Calculated properties

| crystal | symmetry | system | theory | remark | density of states within about 0.2 eV of the Fermi level [states/eV per atom] |
|---|---|---|---|---|---|
| Cr3Ge | Pm-3m | -1.5% biaxial strain in the (111) plane | PBE | doubtful: the average over energy may be far from the value at the Fermi level itself, and can even change the other way | 1.361 |
| Ca₃GeP | Pm-3m | - | PBEsol | - | 0.908 |